[PET-OMat-S (machine-learned potential)] tetragonal AlAu4Y5(110) surface [No. 123], 10.1 Å slab: surface formation energy = 0.89 J m-2
[r2SCAN+rVV10] orthorhombic CoNb(010) surface [No. 62], 5.9 Å slab: surface formation energy = 3.01 J m-2
[HISS] hexagonal CNTaW(11-20) surface [No. 187], 4.4 Å slab (remark: doubtful: it includes the strain energy of another functional's geometry): surface formation energy = 3.87 J m-2
[PET-OMat-S (machine-learned potential)] rhombohedral AgInSe2(11-20) surface [No. 166], 3.9 Å slab: surface formation energy = 0.05 J m-2
[PET-MAD-S 1.6 (machine-learned potential)] orthorhombic BrN3Pb(010) surface [No. 62], 4.2 Å slab: surface formation energy = 0.13 J m-2
[r2SCAN meta-GGA] tetragonal InRu2Ta(110) surface [No. 123], 9.0 Å slab: surface formation energy = 2.12 J m-2
[r2SCAN meta-GGA] tetragonal AlFe4Hf5(101) surface [No. 123], 12.2 Å slab (remark: doubtful): surface formation energy = 2.21 J m-2
[HSEsol] SrRhSn [P4/nmm], (100) surface, 9.0 Å film (remark: doubtful: it includes the strain energy of another functional's geometry): surface formation energy = 0.77 J m-2
[DFT-LDA] NaLiBe2As2 [P-3m1], (11-20) surface, 3.8 Å film (remark: doubtful: it includes the strain energy of another functional's geometry): surface formation energy = 0.65 J m-2
[DFT (PBEsol)] tetragonal CuHf2Pd(110) surface [No. 123], 9.2 Å slab: surface formation energy = 1.86 J m-2
[BEEF-vdW] tetragonal Ca5GeZn4(110) surface [No. 123], 10.1 Å slab (remark: doubtful: it includes the strain energy of another functional's geometry): surface formation energy = 0.67 J m-2
[PET-MAD-S 1.6 (machine-learned potential)] tetragonal AsCu4(110) surface [No. 87], 8.2 Å slab: surface formation energy = 0.19 J m-2
[r2SCAN meta-GGA] rhombohedral BaIr(11-20) surface [No. 166], 4.4 Å slab: surface formation energy = 0.73 J m-2
[DFT (PBEsol)] hexagonal Al3PtSi2Y3(10-10) surface [No. 189], 5.9 Å slab: surface formation energy = 1.41 J m-2
[r2SCAN meta-GGA] MnNiN2 [I-42d], (110) surface, 4.5 Å film: surface formation energy = 1.53 J m-2
[SCAN] rutile O2Ti(110) surface [No. 136], 6.5 Å slab (remark: doubtful: it includes the strain energy of another functional's geometry): surface formation energy = 0.59 J m-2 [lab value: O2Ti (rutile, P42/mnm): mean surface energy = 2.2 J/m² (calorimetry)]